First-principles data

MEAM (force field) predicts that tetragonal WNi₄ (110) (I4/m) (film 4.0 angstroms in thickness) has a surface energy of 2.00 J/m2. PBE predicts that orthorhombic Y₂AlSi₂ (100) (Immm) (film 8.1 angstroms in thickness) (remark: doubtful: it includes the strain energy of another functional's geometry) has a surface energy of 1.39 J/m2. SevenNet-l3i5 (machine-learned potential) predicts that the (110) surface of TiVC2 (P4/mmm) (12.6 Å film) has a surface energy of 1.58 J/m2. PET-MAD-S 1.6 (machine-learned potential) predicts that orthorhombic Ga₃NAs₂ (100) (Imm2) (film 7.6 angstroms in thickness) has a surface energy of 0.57 J/m2. PBEsol gives the (100) surface of ScAg2 (I4/mmm) (8.9 Å film) (remark: doubtful: it includes the strain energy of another functional's geometry) a surface energy of 1.62 J/m2. PBEsol predicts that orthorhombic SnSi₂CGe₂ (100) (Imm2) (film 3.6 angstroms in thickness) has a surface energy of 0.73 J/m2. PBEsol gives the (11-20) surface of CuPt-ordered InGaP2 (R3m) (4.0 Å film) a surface energy of 0.58 J/m2. PBE+D3 predicts that orthorhombic ordered ZnSe₀.₂Te₀.₈ (100) (Imm2) (film 8.5 angstroms in thickness) (remark: doubtful: it includes the strain energy of another functional's geometry) has a surface energy of 0.49 J/m2. PET-OMat-S (machine-learned potential) predicts that monoclinic Li₃Al₂GaO₆ (010) (C2/m) (film 8.5 angstroms in thickness) has a surface energy of 1.83 J/m2. MACE-MPA-0 (machine-learned potential) predicts that trigonal Ta₂VC₃ (10-10) (P-3m1) (film 8.1 angstroms in thickness) has a surface energy of 2.74 J/m2. BLYP predicts that B27 TiSi (001) (film 7.4 angstroms in thickness) (remark: doubtful: it includes the strain energy of another functional's geometry) has a surface energy of 1.93 J/m2. PBE+U gives the (100) face of wakefieldite (YVO₄) (film 3.6 angstroms in thickness) (remark: doubtful: it includes the strain energy of another functional's geometry) a surface energy of 0.60 J/m2.